DFT results

Q: What does r2SCAN + transition-state theory with a kT/h prefactor give for a Si dangling bond (backed by two Si and one Ge, a centre of the Pb family) near the interface of SiO2 on Si0.75Ge0.25(001) strained to Si (0.9 Å into the Si0.75Ge0.25 from interface 1, total charge +1, reaction: Si-H → bare Si + H in a nearby bond) (remark: one path at one site in one model; more than one step, with one saddle converged; the products have a lower arrangement; the same calculation in HSE06 missed its lab check)?
A: The base-10 logarithm of the reverse rate constant (s⁻¹) including zero-point energy at 125 °C is 5.8 and the base-10 logarithm of the reverse rate constant (s⁻¹) including zero-point energy at 400 °C is 8.9.

Q: What does HSE06 + transition-state theory with a kT/h prefactor give for a regular Si-Si bond near the interface of SiO2 on relaxed Si0.25Ge0.75(001) (0.7 Å into the Si0.25Ge0.75 from interface 2, total charge +1, reaction: Si-H-Si → Si-Si + H on a nearby anion) (remark: one path at one site in one model; the products have a lower arrangement; not checked against measurements)?
A: The base-10 logarithm of the reverse rate constant (s⁻¹) including zero-point energy at 125 °C is -2.5 and the base-10 logarithm of the reverse rate constant (s⁻¹) including zero-point energy at 400 °C is 4.0.

Task: estimate the HSE06 + transition-state theory with a kT/h prefactor result for oxygen vacancy near the a-HfO₂/a-InGaZn₄O₇ interface (1.0 Å into the amorphous HfO2 from interface 1, total charge 0, reaction: the O vacancy + H2 → 2 H on its cations) (remark: one path at one site in one model; not checked against measurements).
Answer: base-10 logarithm of the reverse rate constant (s⁻¹) including zero-point energy at 125 °C -8.0 and base-10 logarithm of the reverse rate constant (s⁻¹) including zero-point energy at 400 °C 0.8

Q: What does HISS + transition-state theory with a kT/h prefactor give for oxygen vacancy near the a-HfO₂/a-InGaZnO₄ interface (0.1 Å into the amorphous InGaZnO4 from interface 2, total charge +1, reaction: H in the O vacancy → the vacancy + H on a nearby anion) (remark: one path at one site in one model; the products have a lower arrangement; not checked against measurements)?
A: The base-10 logarithm of the reverse rate constant (s⁻¹) including zero-point energy at 125 °C is 9.9 and the base-10 logarithm of the reverse rate constant (s⁻¹) including zero-point energy at 400 °C is 11.4.

Q: What does HISS + transition-state theory with a kT/h prefactor give for dangling bond on a silicon atom with two Si and one O nearest neighbors, in the vicinity of the interface of the Si(001)/SiO₂/HfO₂ stack (0.6 Å into the Si from interface 1, the upper (001) face of Si against SiO2, total charge 0, reaction: Si-H + H2O → Si-OH + H2) (remark: one path at one site in one model; the products have a lower arrangement; not checked against measurements)?
A: The base-10 logarithm of the reverse rate constant (s⁻¹) including zero-point energy at 125 °C is -9.9 and the base-10 logarithm of the reverse rate constant (s⁻¹) including zero-point energy at 400 °C is -0.4.

Task: estimate the r2SCAN+rVV10 + transition-state theory with a kT/h prefactor result for a regular Al-O bond near the interface of Al2O3 on As-terminated In0.5Ga0.5As(001) (1.0 Å into the amorphous Al2O3 from interface 1, the upper As-terminated (001) face of In0.5Ga0.5As against Al2O3, total charge 0, reaction: Al-O + H2O → Al-OH + H-O) (remark: one path at one site in one model; the bonds that change differ from those named; not checked against measurements).
Answer: base-10 logarithm of the reverse rate constant (s⁻¹) including zero-point energy at 125 °C -20.0 and base-10 logarithm of the reverse rate constant (s⁻¹) including zero-point energy at 400 °C -6.3

Task: estimate the HISS + transition-state theory with a kT/h prefactor result for a near-interface Si dangling bond backed by three Si, SiO₂ on Si(001) (0.7 Å into the Si from interface 2, total charge +1, reaction: Si-H + H on an anion → bare Si + H2) (remark: one path at one site in one model; an end point may not be fully relaxed; the same calculation in HSE06 missed its lab check).
Answer: base-10 logarithm of the reverse rate constant (s⁻¹) including zero-point energy at 125 °C 8.3 and base-10 logarithm of the reverse rate constant (s⁻¹) including zero-point energy at 400 °C 10.4

Task: estimate the HSE06 + transition-state theory with a kT/h prefactor result for an O vacancy near the interface of amorphous SiO2 on amorphous InGaZnO4 (model 2) (5.4 Å into the amorphous SiO2 from interface 1, total charge +1, reaction: Si-H-Si → Si-Si + H on a nearby anion) (remark: one path at one site in one model; the products have a lower arrangement; not checked against measurements).
Answer: base-10 logarithm of the reverse rate constant (s⁻¹) including zero-point energy at 125 °C -7.5 and base-10 logarithm of the reverse rate constant (s⁻¹) including zero-point energy at 400 °C 1.0

Task: estimate the HISS + transition-state theory with a kT/h prefactor result for an O vacancy near the interface of amorphous ZrO2 on amorphous SiO2 (2.0 Å into the amorphous ZrO2 from interface 1, total charge +1, reaction: H in the O vacancy → the vacancy + H on a nearby anion) (remark: one path at one site in one model; the products have a lower arrangement; not checked against measurements).
Answer: base-10 logarithm of the reverse rate constant (s⁻¹) including zero-point energy at 125 °C 7.8 and base-10 logarithm of the reverse rate constant (s⁻¹) including zero-point energy at 400 °C 10.1

Q: What does r2SCAN + transition-state theory with a kT/h prefactor give for oxygen vacancy near the a-HfO₂/a-In₂O₃ interface (2.0 Å into the amorphous HfO2 from interface 1, total charge 0, reaction: the O vacancy + H2 → 2 H on its cations) (remark: one path at one site in one model; the H2 is bound to the site; a lower spin state wasn't relaxed; not checked against measurements)?
A: The base-10 logarithm of the reverse rate constant (s⁻¹) including zero-point energy at 125 °C is -0.6 and the base-10 logarithm of the reverse rate constant (s⁻¹) including zero-point energy at 400 °C is 5.2.

Task: estimate the HISS + transition-state theory with a kT/h prefactor result for an As dangling bond (backed by two Ga and one As) near the interface of Al2O3 on As-terminated GaAs(001) (1.6 Å into the GaAs from interface 2, the lower As-terminated (001) face of GaAs against Al2O3, total charge 0, reaction: As• + H2 → As-H + H) (remark: one path at one site in one model; the bonds that change differ from those named; the released atom ends up bonded, not free; not checked against measurements).
Answer: base-10 logarithm of the reverse rate constant (s⁻¹) including zero-point energy at 125 °C 8.0 and base-10 logarithm of the reverse rate constant (s⁻¹) including zero-point energy at 400 °C 10.2

Q: What does HSE06 + transition-state theory with a kT/h prefactor give for a Si dangling bond (backed by three Si, a centre of the Pb family) near the interface of Si(001) surface covered with Si₂N₂O (0.8 Å into the Si from interface 1, total charge 0, reaction: Si-H + HF → Si-F + H2) (remark: one path at one site in one model; an end point may not be fully relaxed; more than one step, with one saddle converged; not checked against measurements)?
A: The base-10 logarithm of the reverse rate constant (s⁻¹) including zero-point energy at 125 °C is -2.9 and the base-10 logarithm of the reverse rate constant (s⁻¹) including zero-point energy at 400 °C is 3.8.

Task: estimate the HISS + transition-state theory with a kT/h prefactor result for oxygen vacancy near the a-HfO₂/a-Al₂O₃ interface (0.9 Å into the amorphous HfO2 from interface 1, total charge +2, reaction: H in the O vacancy + H on a nearby anion → the vacancy + H2) (remark: one path at one site in one model; may include a change elsewhere in the stack; the products have a lower arrangement; not checked against measurements).
Answer: base-10 logarithm of the reverse rate constant (s⁻¹) including zero-point energy at 125 °C 6.5 and base-10 logarithm of the reverse rate constant (s⁻¹) including zero-point energy at 400 °C 9.3

Q: What does HISS + transition-state theory with a kT/h prefactor give for a vacant O site near the interface of the Hf₀.₅Zr₀.₅O₂/SiO₂ stack on the (001) face of Si (0.1 Å into the amorphous Hf0.5Zr0.5O2 from interface 2, the first interface of SiO2 with Hf0.5Zr0.5O2, total charge +1, reaction: H in the O vacancy → the vacancy + H on a nearby anion) (remark: one path at one site in one model; the products have a lower arrangement; not checked against measurements)?
A: The base-10 logarithm of the reverse rate constant (s⁻¹) including zero-point energy at 125 °C is 7.0 and the base-10 logarithm of the reverse rate constant (s⁻¹) including zero-point energy at 400 °C is 9.6.

Q: What does HISS + transition-state theory with a kT/h prefactor give for near-interface regular oxygen atom, a-Al₂O₃ on a-In₃GaZn₂O₈ (0.4 Å into the amorphous Al2O3 from interface 1, total charge +1, reaction: O-H → H on another O, sought towards the channel's middle) (remark: one path at one site in one model; may include a change elsewhere in the stack; not checked against measurements)?
A: The base-10 logarithm of the reverse rate constant (s⁻¹) including zero-point energy at 125 °C is 0.3 and the base-10 logarithm of the reverse rate constant (s⁻¹) including zero-point energy at 400 °C is 5.7.

Q: What does HSE06 + transition-state theory with a kT/h prefactor give for an O vacancy near the interface of amorphous Al2O3 on amorphous InGa3Zn2O8 (1.7 Å into the amorphous InGa3Zn2O8 from interface 2, total charge +2, reaction: H in the O vacancy + H on a nearby anion → the vacancy + H2) (remark: one path at one site in one model; an end point may not be fully relaxed; may include a change elsewhere in the stack; not checked against measurements)?
A: The base-10 logarithm of the reverse rate constant (s⁻¹) including zero-point energy at 125 °C is 1.4 and the base-10 logarithm of the reverse rate constant (s⁻¹) including zero-point energy at 400 °C is 6.4.

Q: What does HISS + transition-state theory with a kT/h prefactor give for threefold-coordinated Ge atom bonded to two Ge and one O, close to the SiO₂/Ge(001) interface (0.6 Å into the Ge from interface 1, total charge 0, reaction: Ge• + H2O → Ge-OH + H) (remark: one path at one site in one model; the bonds that change differ from those named; the released atom ends up bonded, not free; an end point may not be fully relaxed; not checked against measurements)?
A: The base-10 logarithm of the reverse rate constant (s⁻¹) including zero-point energy at 125 °C is 8.9 and the base-10 logarithm of the reverse rate constant (s⁻¹) including zero-point energy at 400 °C is 10.8.

Task: estimate the r2SCAN+rVV10 + transition-state theory with a kT/h prefactor result for a regular Si-O bond near the interface of HfO2/SiO2 on Si0.75Ge0.25(001) strained to Si (0.5 Å into the amorphous SiO2 from interface 1, the upper (001) face of Si0.75Ge0.25 against SiO2, total charge 0, reaction: Si-O + NH3 → Si-NH2 + H-O) (remark: one path at one site in one model; the products have a lower arrangement; not checked against measurements).
Answer: base-10 logarithm of the reverse rate constant (s⁻¹) including zero-point energy at 125 °C 8.9 and base-10 logarithm of the reverse rate constant (s⁻¹) including zero-point energy at 400 °C 10.7

Task: estimate the r2SCAN + transition-state theory with a kT/h prefactor result for an O vacancy near the interface of monoclinic HfO₂(001) on amorphous SiO₂ (2.2 Å into the amorphous SiO2 from interface 1, total charge +1, reaction: among the atoms of Si-H-Si, a step that breaks Hf-O, Hf-O, Si-O, Si-O and Si-H and forms Si-Si and O-H) (remark: one path at one site in one model; a more direct path may be much lower; may include a change elsewhere in the stack; the products have a lower arrangement; not checked against measurements).
Answer: base-10 logarithm of the reverse rate constant (s⁻¹) including zero-point energy at 125 °C 0.3 and base-10 logarithm of the reverse rate constant (s⁻¹) including zero-point energy at 400 °C 5.7

Q: What does r2SCAN+rVV10 + transition-state theory with a kT/h prefactor give for regular zinc-oxygen bond near the interface of amorphous Al₂O₃ on amorphous InGaZn₄O₇ (0.2 Å into the amorphous Al2O3 from interface 1, total charge 0, reaction: among the atoms of Zn-O + HF, a step that breaks Zn-O, O-H, O-Al, Al-O, Al-O, Al-O, Al-O and F-H and forms Ga-O, O-Al, O-Al, O-Al, Al-O, Al-F, Al-O, Al-O, Al-O, Al-F, Al-O and O-H) (remark: one path at one site in one model; a more direct path may be much lower; an end point may not be fully relaxed; more than one step, with one saddle converged; the products have a lower arrangement; not checked against measurements)?
A: The base-10 logarithm of the reverse rate constant (s⁻¹) including zero-point energy at 125 °C is 3.9 and the base-10 logarithm of the reverse rate constant (s⁻¹) including zero-point energy at 400 °C is 7.8.

Q: What does r2SCAN + transition-state theory with a kT/h prefactor give for a Si dangling bond (three O back bonds) near the interface of SiO₂ with the polar faces of 4H-SiC (4.6 Å into the amorphous SiO2 from interface 1, the Si face, (0001), of 4H-SiC against SiO2, total charge 0, reaction: Si-H + NH3 → Si-NH2 + H2) (remark: one path at one site in one model; an end point may not be fully relaxed; not checked against measurements)?
A: The base-10 logarithm of the reverse rate constant (s⁻¹) including zero-point energy at 125 °C is -17.9 and the base-10 logarithm of the reverse rate constant (s⁻¹) including zero-point energy at 400 °C is -5.1.

Task: estimate the HSE06 + transition-state theory with a kT/h prefactor result for oxygen vacancy near the a-Al₂O₃/a-InGaZnO₄ interface (1.4 Å into the amorphous Al2O3 from interface 2, total charge +2, reaction: H in the O vacancy + H on a nearby anion → the vacancy + H2) (remark: one path at one site in one model; the end differs between HSE06 and r2SCAN; not checked against measurements).
Answer: base-10 logarithm of the reverse rate constant (s⁻¹) including zero-point energy at 125 °C 6.0 and base-10 logarithm of the reverse rate constant (s⁻¹) including zero-point energy at 400 °C 9.1

Task: estimate the HISS + transition-state theory with a kT/h prefactor result for a regular Si-O bond near the interface of SiO2 on Si0.5Ge0.5(001) strained to Si (0.6 Å into the Si0.5Ge0.5 from interface 1, total charge 0, reaction: Si-O + H2 → Si-H + H-O) (remark: one path at one site in one model; not checked against measurements).
Answer: base-10 logarithm of the reverse rate constant (s⁻¹) including zero-point energy at 125 °C 3.9 and base-10 logarithm of the reverse rate constant (s⁻¹) including zero-point energy at 400 °C 7.8

Q: What does r2SCAN + transition-state theory with a kT/h prefactor give for a Si dangling bond (backed by three Si) near the interface of HfO2 on Si(001) (0.6 Å into the Si from interface 1, the upper (001) face of Si against HfO2, total charge 0, reaction: Si-H → bare Si + H in a nearby bond) (remark: one path at one site in one model; the products have a lower arrangement; the same calculation in HSE06 missed its lab check)?
A: The base-10 logarithm of the reverse rate constant (s⁻¹) including zero-point energy at 125 °C is 6.7 and the base-10 logarithm of the reverse rate constant (s⁻¹) including zero-point energy at 400 °C is 9.5.

Q: What does HISS + transition-state theory with a kT/h prefactor give for an O vacancy in the near-interface region of amorphous HfO₂ on a single MoS₂ layer (1.1 Å into the amorphous HfO2 from interface 1, total charge +2, reaction: H in the O vacancy + H on a nearby anion → the vacancy + H2) (remark: one path at one site in one model; may include a change elsewhere in the stack; not checked against measurements)?
A: The base-10 logarithm of the reverse rate constant (s⁻¹) including zero-point energy at 125 °C is -2.3 and the base-10 logarithm of the reverse rate constant (s⁻¹) including zero-point energy at 400 °C is 4.1.

Q: What does HISS + transition-state theory with a kT/h prefactor give for an O vacancy in the near-interface region of amorphous SiO₂ on a single MoS₂ layer (2.5 Å into the amorphous SiO2 from interface 1, total charge 0, reaction: Si-Si + H2O → Si-OH + H-Si) (remark: one path at one site in one model; not checked against measurements)?
A: The base-10 logarithm of the reverse rate constant (s⁻¹) including zero-point energy at 125 °C is -31.7 and the base-10 logarithm of the reverse rate constant (s⁻¹) including zero-point energy at 400 °C is -13.2.

Task: estimate the HISS + transition-state theory with a kT/h prefactor result for a Si dangling bond (backed by three N) near the interface of SiO2 on Si3N4 (2.0 Å into the amorphous Si3N4 from interface 1, total charge 0, reaction: Si-H → bare Si + H on a nearby anion) (remark: one path at one site in one model; the products have a lower arrangement; not checked against measurements).
Answer: base-10 logarithm of the reverse rate constant (s⁻¹) including zero-point energy at 125 °C -5.6 and base-10 logarithm of the reverse rate constant (s⁻¹) including zero-point energy at 400 °C 2.2

Q: What does HSE06 + transition-state theory with a kT/h prefactor give for a regular O site near the a-Al₂O₃/bixbyite In₂O₃(001) interface (3.1 Å into the amorphous Al2O3 from interface 2, total charge +1, reaction: O-H → H on another O, sought towards the channel's middle) (remark: one path at one site in one model; may include a change elsewhere in the stack; the products have a lower arrangement; not checked against measurements)?
A: The base-10 logarithm of the reverse rate constant (s⁻¹) including zero-point energy at 125 °C is 6.3 and the base-10 logarithm of the reverse rate constant (s⁻¹) including zero-point energy at 400 °C is 9.2.

Q: What does HSE06 + transition-state theory with a kT/h prefactor give for O-vacancy defect near the interface between Al₂SiO₅ and GaN(0001) (0.8 Å into the amorphous Al2SiO5 from interface 1, the Ga face, (0001), of GaN against Al2SiO5, total charge +1, reaction: H in the O vacancy → the vacancy + H on a nearby anion) (remark: one path at one site in one model; the products have a lower arrangement; not checked against measurements)?
A: The base-10 logarithm of the reverse rate constant (s⁻¹) including zero-point energy at 125 °C is -0.5 and the base-10 logarithm of the reverse rate constant (s⁻¹) including zero-point energy at 400 °C is 5.2.

Task: estimate the r2SCAN + transition-state theory with a kT/h prefactor result for N-vacancy defect near the interface between Al₂O₃ and GaN(0001) (6.2 Å into the GaN from interface 2, the N face, (000-1), of GaN against Al2O3, total charge +2, reaction: H in the N vacancy → the vacancy + H on a nearby anion) (remark: one path at one site in one model; the products have a lower arrangement; not checked against measurements).
Answer: base-10 logarithm of the reverse rate constant (s⁻¹) including zero-point energy at 125 °C 3.8 and base-10 logarithm of the reverse rate constant (s⁻¹) including zero-point energy at 400 °C 7.7

Task: estimate the RPBE + transition-state theory with a kT/h prefactor result for regular zinc-oxygen bond near the interface of amorphous HfO₂ on amorphous InGa₃Zn₂O₈ (0.2 Å into the amorphous InGa3Zn2O8 from interface 2, total charge 0, reaction: Zn-O + H2 → Zn-H + H-O) (remark: one path at one site in one model; not checked against measurements).
Answer: base-10 logarithm of the reverse rate constant (s⁻¹) including zero-point energy at 125 °C 4.9 and base-10 logarithm of the reverse rate constant (s⁻¹) including zero-point energy at 400 °C 8.4

Q: What does HISS + transition-state theory with a kT/h prefactor give for a near-interface Ge dangling bond backed by three Ge, GeO₂ on Ge(001) (1.5 Å into the Ge from interface 2, total charge +1, reaction: Ge-H + H in a bond of the channel → bare Ge + H2) (remark: one path at one site in one model; not checked against measurements)?
A: The base-10 logarithm of the reverse rate constant (s⁻¹) including zero-point energy at 125 °C is 4.3 and the base-10 logarithm of the reverse rate constant (s⁻¹) including zero-point energy at 400 °C is 8.0.